Computed values

[PBEsol] orthorhombic PdSi: DOS near EF (about ±0.2 eV) = 0.233 states/eV per atom
[PBEsol] HfZrZn (I4mm): DOS near EF (about ±0.2 eV) = 0.928 states/eV per atom, mean carrier speed at the Fermi energy = 3.439 10⁵ m/s, VRH shear modulus G = 46.66 GPa, isotropic Young's modulus in the Voigt–Reuss–Hill (VRH) scheme = 123.0 GPa, elastic tensor component C11 = 163.1 GPa, elastic tensor component C12 = 77.27 GPa
[PBE] Cd (Fm-3m), (001) surface plane, 6.8 Å thick film (remark: doubtful): DOS near EF (about ±0.2 eV) = 0.398 states/eV per atom
[PBE] HfTa₂C₃ (Immm), (001) surface plane, 4.8 Å thick film: DOS near EF (about ±0.2 eV) = 0.668 states/eV per atom
[PBEsol] W₂GeSi₃ (Cmmm), (010) surface plane, 4.0 Å thick film: DOS near EF (about ±0.2 eV) = 1.041 states/eV per atom
[PBEsol] L21 NbRu₂Al, (110) surface plane, 8.7 Å thick film: DOS near EF (about ±0.2 eV) = 0.591 states/eV per atom
[LDA] WMoSi₄ (Cmmm), (010) surface plane, 3.9 Å thick film: DOS near EF (about ±0.2 eV) = 1.145 states/eV per atom
[optB88-vdW] ZrSnS₂Se₂ (Pm), ultrathin sheet, 1-layer slab: DOS near EF (about ±0.2 eV) = 0.186 states/eV per atom
[PBEsol] NiTeSe (P3m1), (11-20) surface, 5.6 Å film: DOS near EF (about ±0.2 eV) = 0.696 states/eV per atom
[LDA] Ti₂TaW₃ (P3m1), (11-20) surface plane, 4.5 Å thick film: DOS near EF (about ±0.2 eV) = 1.462 states/eV per atom
[SCAN] TeSe (P4/mmm): DOS near EF (about ±0.2 eV) = 0.593 states/eV per atom
[PBE] Si₂CGe (R3m), (11-20) surface plane, 5.1 Å thick film: DOS near EF (about ±0.2 eV) = 0.332 states/eV per atom
[LDA] AuAg₃ (P6₃/mmc): DOS near EF (about ±0.2 eV) = 0.296 states/eV per atom
[PBE] B27 TiSi, (001) surface plane, 4.9 Å thick film: DOS near EF (about ±0.2 eV) = 1.156 states/eV per atom
[PBEsol] Nb4C3 (R3m): DOS near EF (about ±0.2 eV) = 0.438 states/eV per atom
[PBEsol] Ti₂NbCN₂ (Immm), (001) surface plane, 9.1 Å thick film: DOS near EF (about ±0.2 eV) = 0.451 states/eV per atom